First-principles data

Task: estimate the r²SCAN+rVV10 with HSE06 band edges result for P-4m2 CdZnTe2(112) [zincblende (110)] on R-3m RbTbS2(10-14) (remark: 4f levels left out).
Answer: VBM of CdZnTe2 relative to RbTbS2 1.00 eV and CBM of CdZnTe2 relative to RbTbS2 -0.593 eV